Calculated properties

| Crystal | Symmetry | System | Functional | Remark | Result |
|---|---|---|---|---|---|
| tetragonal InMg2CuSe4 | I-42m, No. 121 | - | r2SCANh | - | high-frequency dielectric constant 5.75; wavenumber of the lowest optical phonon at the Γ point 67 cm^-1; highest Γ-point phonon frequency including LO–TO splitting 334 cm^-1 |
| orthorhombic TiLa2O5 | - | - | G0W0 from r2SCAN | - | electron Fermi-surface complexity factor from one-shot GW 1.6; largest principal electron effective mass (G₀W₀) 26.96 m0; assured N_v*K* for electrons from one-shot GW 1.6; assured m*_DOS,e (G₀W₀) 4.88 m0 |
| tetragonal ordered Ba0.5Sr0.5CuO2 | P4/mmm, No. 123 | start: r²SCAN+U | spin-polarised G0W0 from r2SCAN+U | - | G0W0 quasiparticle energy of the lowest unoccupied d level measured from E_C (r2SCAN+U start) 0.47 eV |
| tetragonal Al2GeTe | I-42d, No. 122 | - | AMSET without the carriers' screening of phonons (r2SCAN's bands fitted to HSE06's, with spin-orbit coupling) | - | POP share of the total electron scattering rate at 900 K (pure crystal) 86 %; n-type power factor anisotropy at 900 K (AMSET, best-axis peak over worst-axis value at the same doping) 1.7; maximum n-type power factor along the best axis at 900 K (AMSET) 57.2 μW/(cm K²); n-type electrical conductivity from AMSET at a carrier density of 10¹⁹ cm⁻³ and T = 900 K 63 S/cm; AMSET-calculated mobility at 900 K for an electron concentration of 10¹⁹ cm⁻³ 39 cm²/Vs |
| MgAu2Ga2 | P63/mmc | - | r2SCAN, with independent particles | - | thin-film extinction coefficient (k) at λ = 193 nm 1.57; 193 nm refractive index (RI) of the film 0.85; thickness needed to block 193 nm light to OD 3 73 nm |
| orthorhombic HgPbSe | Cmme, No. 67 | wavelength: 633, thickness: 10 | r2SCAN, for the best-conducting or the mean polarisation | above a zero of ε1 at 0.72 eV that is too damped to count | first plasmon energy E_p (best-conducting or mean polarisation) 12.76 eV |
| orthorhombic HfSb | Cmcm, No. 63 | - | r2SCAN, with independent particles | - | thin-film extinction coefficient (k) at λ = 365 nm 2.32; 365 nm refractive index (RI) of the film 3.09 |
| orthorhombic calcium metavanadate (CaV2O6) | Pbcn, No. 60 | - | Boltzmann equation in r2SCAN | - | off-diagonal fraction κ_OD/κ_L at 300 K (BTE, r2SCAN) 18.00 %; κ_ph anisotropy ratio (max/min, 300 K, r2SCAN-BTE) 2.25; 300 K lattice thermal conductivity (LTC) in the lowest-κ direction from r2SCAN Boltzmann transport calculations 2.34 W/mK; average phonon broadening relative to mode frequency at 300 K from the BTE with the r2SCAN functional 2.40 %; average κ_L at 300 K (BTE, r2SCAN) 3.64 W/mK |